compound  space group  system  theory  remark  result
methylated a-SiO₂ slab modeling SiOCH, bearing 2.8 Si-CH₃ groups and 1.4 OH groups per nm²  -  reaction OH* + nPrCOOH → C4H7O2* + H2O (nPrCOOH = butanoic acid), 1.45 nm² surface unit cell, gas-phase pressure of 10 Pa  transition-state theory on optB88-vdW//r²SCAN+rVV10  r2SCAN+rVV10 missed its lab check on sticking probabilities; one patch of a glass that a learned potential made; the slab may have a lower form  Arrhenius Ea of the reaction from the adsorbed state at 250 °C 0.79 eV; log10 k_fwd (k_fwd in s⁻¹, adsorbed reactant) at 250 °C 4.5; log10 kr (reverse reaction, kr in s⁻¹) at 250 °C 8.1; log10 of the fraction of impinging molecules that react at 250 °C -3.6
adsorbate-free Ir(111)  -  O atom (bonded to C and Si; one of 2 alike) of intact adsorbed Si(OEt)4, θ = 0.98 nm⁻²  r²SCAN ΔSCF on r²SCAN+rVV10 geometries  its lab check passed, but had no case like this  O 1s binding energy (referenced to the Fermi level, calibrated to one measured line) 532.18 eV
H-passivated AlN(0001)  -  reaction GaCH3(g) + H* → GaH(CH3)* (insertion in a surface bond) at a surface Al atom, 3/4 ML H, 1.00 nm² supercell  RPBE//r²SCAN+rVV10  not checked against measurements; the saddle may be that of another motion  activation energy with respect to the adsorbed reactant 1.41 eV; saddle-point energy relative to the separated reactants -0.65 eV
Ge substituting for one W atom in the first layer of the W(110) surface  -  -  RPBE on rescaled rev-vdW-DF2 geometries  the same calculation in rev-vdW-DF2 missed its lab check on pure metals  energy to replace one tungsten atom with germanium using the elemental solids as reservoirs -1.04 eV; segregation energy relative to the equivalent site 4.4 Å below the surface (negative if this site is favored) -2.23 eV
HfZrO4  Pc  Al on Hf's site next to interstitial H, polar orthorhombic phase, Hf and Zr in alternate (001) planes, charge 0, atom: O with 1 H at 0.98 Å, 1 Al at 1.97 Å, 1 Hf at 2.42 Å and 1 Zr at 2.43 Å, 1.0 Å from the defect  PBEsol ΔSCF on r²SCAN geometries  such values missed their lab check  O 1s core-level shift relative to the same site in the perfect crystal 1.63 eV; O 1s core-level shift with respect to the site-averaged pristine bulk value 1.40 eV
vapor-phase SiF₂ insertion into a bond of RhCl(CO)₂ producing Rh(SiClF₂)(CO)₂  -  -  PBE0-D3(BJ)//ωB97X-D3(BJ)  the same calculation in ωB97M-V missed its lab check on activation energies  enthalpy of the singlet transition state for step 2 of 2 relative to the separated reactants at 298 K -189.2 kJ mol⁻¹
Si₂N₂O (amorphous)  -  reaction Si-N + HBr → Si-Br + H-N of one molecule with one Si-N bond, one representative bond, length 1.75 Å, reacting Si center with 2 O and 2 N neighbors, departing N with 3 Si at 131° and 132° relative to the bond  r²SCAN+rVV10  a learned potential made the glass  zero-point correction ΔE_ZPE for the intact molecule adjacent to the bond before reaction (vs. isolated molecule and pristine glass) 0.08 eV; zero-point energy correction to the reaction energy (relative to the free gas and the empty glass) 0.18 eV
TiO₂ (amorphous)  -  reaction Ti-O + H2 → Ti-H + H-O of one molecule with one Ti-O bond, for one 1.82 Å Ti–O bond selected for low product energy, attacked Ti coordinated by 5 O, leaving O by 2 Ti, Ti–O–Ti angle 146°  PBE0-D3(BJ) on r²SCAN+rVV10 geometries  barely checked against measurements; a learned potential made the glass; other bonds change too; probably about 0.2 eV too low, to judge by coupled cluster on molecules; the search is unsure in glasses with a metal; reducing the cations instead may be far more favourable; the attacked bond doesn't fully break  energy of the transition state with respect to the separated reactants (free molecule and glass) 1.29 eV; activation energy relative to the molecule's lowest-energy state next to the bond 0.67 eV
interstitial H in a TiN(001)/a-ZrO₂/TiN(001) stack  -  1.8 Å from the outermost atomic plane of the electrode at interface 1, 8.6×10¹³ cm⁻²  LAK  one site in one model; the oxide holds a little charge at the Fermi level; only its sign was checked against measurements  ΔΦB,n (> 0 when the effective work function increases) -0.09 eV
In2 Ir1 Li1  Fm3̄m, no. 225  -  TASK  not checked against measurements  ρ₀λ product (constant mean free path approximation) 9.77 ×10⁻¹⁶ Ω m²
gas-phase reaction InCl2(hfac) → InCl2 + hfac  -  hfac: hexafluoroacetylacetonato  a collision-limit estimate on ωB97M(2)//PBE0-D3(BJ)  not checked against measurements  log10 of an upper bound on the high-pressure rate constant in s⁻¹ at 200 °C -20.4; log10 of an upper bound on the high-pressure rate constant in s⁻¹ at 300 °C -13.2; log10 of an upper bound on the high-pressure rate constant in s⁻¹ at 400 °C -8.1
Cu at the Σ3 (111)[1-10] symmetric tilt grain boundary (coherent twin) in fcc Rh  -  substituting for Rh, 1.33 solute atoms per nm²  r²SCAN + Landauer transport  this method missed its lab check on pure metals' clean boundaries; may not be converged  impurity-induced excess boundary resistance (resistance × area) 0.0603 fΩ m²; specific resistance (resistance × area) 0.134 fΩ m²; ⟨R⟩, average electron reflection probability 22.9 %; Landauer conductance per unit area 1.707 ×10¹⁵ S/m²